Computed values

1. As dangling bond (backed by one As, one Ga and one In) with added H near the interface of Al2O3 on As-terminated In0.5Ga0.5As(001), 0.9 Å into the In0.5Ga0.5As from interface 1, the upper As-terminated (001) face of In0.5Ga0.5As against Al2O3: HSE06 (remark: one site in one model; a lower structure may be missing; not checked against measurements) binding energy (positive if bound) relative to interstitial H 9.1 Å into the In0.5Ga0.5As (Fermi level at mid-gap of In0.5Ga0.5As) 1.34 eV, binding energy (positive if bound) relative to interstitial H 9.1 Å into the In0.5Ga0.5As (Fermi level at the CBM of In0.5Ga0.5As) 1.34 eV